Q: What does r2SCAN give for Fe5Ga [Cmmm]?
A: The linear strain along a (%) per 1% increase in volume is 0.25, the percentage b-axis strain at 1% volumetric strain is 0.24 and the percentage change in lattice constant c for a volume change of 1% is 0.51.

Q: What does r2SCAN give for BaCaGe [P4/nmm] (remark: without LO-TO splitting)?
A: The ω_max(Γ) is 212 cm^-1.

Task: estimate the r2SCAN result for Ta4AlC3 [P63/mmc] (at 600 K).
Answer: phonon frequency below which 50% of the heat is carried 120 cm^-1 and phonon frequency below which 90% of the heat is carried 167 cm^-1

Task: estimate the r2SCAN + SOC result for electrons in BaLaMgTaO6 [F-43m] (remark: The electrons are so heavy that they may hop rather than move in bands, which the calculation assumes).
Answer: thermoelectric power (TEP) at 600 K with doping of 1e+18 per cubic centimetre -894 μV/K, thermoelectric power (TEP) at 600 K with doping of 1e+19 per cubic centimetre -696 μV/K, thermoelectric power (TEP) at 600 K with doping of 1e+20 per cubic centimetre -498 μV/K and thermoelectric power (TEP) at 600 K with doping of 1e+21 per cubic centimetre -299 μV/K

Task: estimate the r2SCAN + SOC result for hole carriers in Al12CaO19 [P63/mmc].
Answer: thermoelectric power (TEP) at 300 K with doping of 1e+18 per cubic centimetre 569 μV/K, thermoelectric power (TEP) at 300 K with doping of 1e+19 per cubic centimetre 371 μV/K, thermoelectric power (TEP) at 300 K with doping of 1e+20 per cubic centimetre 173 μV/K and thermoelectric power (TEP) at 300 K with doping of 1e+21 per cubic centimetre 15 μV/K

Q: What does r2SCAN + SOC give for AgCuGa2Se2Te2 [C2] (remark: The undoped crystal's own electrons and holes change the coefficient by 10 μV/K or more up to 10¹⁸ per cm³ at 600 K and up to 10¹⁹ at 900 K, and the second set's often at heavier doping and lower temperature too. Those values, of which some even have their sign reversed, hang on the gap, and on giving electrons and holes the same relaxation time. r2SCAN usually makes a gap too narrow. HSE06 gives these bands a gap of 1.07 eV)?
A: The Seebeck coeff. (intrinsic, 3rd most conductive direction, 300 K) is -695 μV/K, the Seebeck coeff. (intrinsic, 3rd most conductive direction, 600 K) is -341 μV/K and the Seebeck coeff. (intrinsic, 3rd most conductive direction, 900 K) is -233 μV/K.

Q: What does r2SCAN + SOC give for stannite Cu2HgSiTe4 [I-42m] (remark: The undoped crystal's own electrons and holes change the coefficient by 10 μV/K or more up to 10¹⁸ per cm³ at 300 K, up to 10¹⁹ at 600 K and up to 10²⁰ at 900 K, and the second set's often at heavier doping and lower temperature too. Those values, of which some even have their sign reversed, hang on the gap, and on giving electrons and holes the same relaxation time. r2SCAN usually makes a gap too narrow. HSE06 gives these bands a gap of 0.65 eV)?
A: The a-axis electrical conductivity per relaxation time σ/τ of the undoped material at 300 K is 0.081 ×10¹⁸ per Ω m s, the a-axis electrical conductivity per relaxation time σ/τ of the undoped material at 600 K is 1.0 ×10¹⁸ per Ω m s, the a-axis electrical conductivity per relaxation time σ/τ of the undoped material at 900 K is 3.1 ×10¹⁸ per Ω m s, the intrinsic σ/τ along c at 300 K is 0.056 ×10¹⁸ per Ω m s, the intrinsic σ/τ along c at 600 K is 0.67 ×10¹⁸ per Ω m s and the intrinsic σ/τ along c at 900 K is 2.0 ×10¹⁸ per Ω m s.

Q: What does r2SCAN+rVV10 give for MgSrTe2 [R-3m] (at 300 K)?
A: The median free path ℓ of the phonons that carry heat is 11 nm, the median group speed of heat-conducting phonon modes is 1.8 km s⁻¹ and the median τ of heat-carrying phonons is 6.2 ps.